Simulation summary

We ran rev-vdW-DF2 on the elementary step CH3CH2CH2* + * → CH3CH2CH* + H* on Ru(10-15) and found that its TS C···H distance (bond cleavage) is 1.62 Å, its imaginary frequency of the transition state (magnitude, rigid slab) is 822 cm⁻¹, its net charge on the adsorbate at the saddle point (Bader partitioning) is -0.31 e and its ΔE_ZPE‡ for the forward reaction is -0.09 eV.

We ran r2SCAN+rVV10 on TiO2 (anatase) with mixed substitutional and interstitial Zn doping (1 in place of Ti and 1 interstitial per 8 f.u.) (lowest-energy config. found, stress σ = 0, s.g. P1, ideal anatase axes a ≤ b) (remark: not checked against measurements; from finite fields, so perhaps 2-3% low) and found that its ε∞,aa is 5.78, its bb component of the electronic dielectric tensor is 5.52 and its ε∞ along c is 5.39.

When the reaction HfCl4 → HfCl3* + Cl* at a full inhibitor layer of ethanethiol (bound by EtSH → C2H5S* + ½ H2; 6.1 per nm²), less one molecule per cell, on clean W(110) (1.48 nm² surface unit cell) is calculated with optB88-vdW//r2SCAN+rVV10 (remark: not checked against measurements), the energy change of reaction from isolated reactants to adsorbed products is -1.17 eV.

We ran DFT-LDA on a perovskite SrTiO3/CaTiO3 (110) superlattice (1 and 1 cation planes in turn, stress-free, space group P42mc, pseudocubic axes a ≤ b, single domain at 0 K and fixed strain) (remark: the same calculation in r2SCAN+rVV10 missed its lab check; the cell is polar, so this may be a frozen ferroelectric's response; omits the quantum motion that keeps real SrTiO3 non-polar) and found that its εr (E ⊥ layers, between ±1 MV/cm) is 117, its out-of-plane polarisation induced by a field of 1 MV/cm is 10.26 μC/cm2 and its stored energy density at an out-of-plane field of 1 MV/cm is 4.95 J/cm³.

We ran DFT (PBEsol) on the band of the bend of OH bonded to In and Zn (the higher in wavenumber of 2 such; one mode per cell) on amorphous InGaZnO4 with 6.9 OH/nm² (1.2 nm² supercell) (remark: such values missed their lab check in r2SCAN+rVV10; one small patch, and a learned potential made the glass) and found that its harmonic normal-mode frequency is 898 cm⁻¹.

When the gas-phase dissociative ionization e⁻ + SiMe2(vinyl) → SiMe2 + C2H3⁺ + 2 e⁻ is calculated with PBE0-D3(BJ)//ωB97X-D3(BJ) (remark: not checked against measurements), the reaction threshold energy from thermochemistry at 0 K is 11.96 eV.

When SiI2CH2CHCH2(ads) → CH2CHCH2(ads) + SiI2(ads) on δ-Ni2Si(100) with Ni termination, axes b < a < c is calculated with harmonic transition-state theory on optB88-vdW//rev-vdW-DF2 (remark: the same calculation in rev-vdW-DF2 missed its lab check on barriers; a bond is so stretched that an adsorbate may be little more than its pieces), the log10 of the backward rate constant in site⁻¹ s⁻¹ at 300 °C and unit coverages is 5.6.

We ran DFT (r2SCAN) on hexagonal Cu4Ge2Hf3 (P-62m) (r2SCAN-optimized geometry) and found that its mean Fermi velocity vF is 3.47 ×10⁵ m/s.

We ran hybrid DFT (HSE06) on a Mn substitutional (Mn_Si) in diamond cubic Si (Fd-3m) (remark: this method missed its lab check) and found that its maximum stable charge state is 1 e and its lowest stable net charge is -1 e.

When Ruddlesden-Popper-type Ca2ZrO4 ((001) film at +2% biaxial strain, space group Pbca, the ideal Ruddlesden-Popper cell's axes a ≤ b, single domain at 0 K and fixed strain) is calculated with DFT (PBEsol) (remark: not checked against measurements), the mean static dielectric constant ε0 is 25.9, the static dielectric constant εs normal to the film plane is 14.4, the a-axis static dielectric constant is 31.7, the static dielectric constant along b is 31.7 and the static permittivity parallel to the c axis is 14.4.

When a N2 molecule at an interstitial site in amorphous InGaZnO with an In:Ga:Zn ratio of 2:1:1 (relative to N2 gas with EF at the conduction band minimum, for a void-adjacent site whose q = 0 configuration is N2 bound end-on to Zn at 2.24 Å, distal N not metal-bound) is calculated with hybrid DFT (HSE06) (remark: a learned potential made the glass; not checked against measurements; without dispersion; one site in one model), the E^f (q = 0) is 1.60 eV.

We ran scalar-relativistic ωB97M-V on the isolated neutral Be–Pb diatomic system (lowest state found, E(AB) − E(A) − E(B)) (remark: not checked against measurements) and found that its potential energy of interaction with the atoms 0.45 Å apart is 757.9 eV, its potential energy of interaction with the atoms 0.5 Å apart is 565.6 eV, its potential energy of interaction with the atoms 0.6 Å apart is 335.6 eV and its potential energy of interaction with the atoms 0.7 Å apart is 203.6 eV.